HSE06 run on 4H-SiC (P63mc), Si on C's site next to Ti on Si's site, 4H polytype, charge +3, spin 1/2, on the quasi-cubic site of C and the quasi-cubic site of Si, about Cs symmetry, nucleus: C with 4 Si at 1.87 to 1.90 Å, 3.74 Å from the atom with the most spin, mean of 2 alike (remark: the ground state is unsure) finished: principal ¹³C hyperfine coupling constant of smallest magnitude = 1.66 MHz, intermediate-magnitude principal value of the ¹³C hyperfine tensor = 1.89 MHz, largest-magnitude principal value of the ¹³C hyperfine tensor = 6.32 MHz, core-polarization contribution to the ¹³C isotropic hyperfine coupling constant = -1.19 MHz